First-principles data

Si(111):Cl (1 Cl on each outermost Si), recoil ejection of Si from the surface, kick along the outward normal to Si, 4 Si-Si bonds to the surface, 2.83 Å below the highest atom, 1.15 nm² cell at 0 K by r²SCAN -> mean length of its Si-Si bonds to the surface before the kick 2.35 Å